A substitutional Fe impurity at the Al site in 2H-AlN (charge -1, spin 2, about Cs symmetry, nucleus: Al with 4 N at 1.84 to 1.91 Å, 3.1 Å from the atom with the most spin, mean of 2 alike) was studied in DD-PBE0 on HSE06 geometries, where its ²⁷Al CQ equals -4.39 MHz and its net spin within the atom's Voronoi cell equals 0.009 electrons. A substitutional C impurity at the O site next to a substitutional Y impurity at the Al site in alpha-Al2O3 in R-3c (charge -1, spin 1/2, about C1 symmetry, nucleus: Al with 5 O at 1.88 to 2.07 Å and 1 C at 1.89 Å, 1.89 Å from the atom with the most spin) was studied in HSE, where its ²⁷Al CQ equals -16.7 MHz, its quadrupole asymmetry parameter equals 0.19, its net spin within the atom's Voronoi cell equals 0.009 electrons, its s-projected spin magnetization within the atom's PAW sphere equals -0.005 electrons, its PAW-sphere p spin population of the atom equals -0.002 electrons and its d-projected spin magnetization within the atom's PAW sphere equals 0.005 electrons.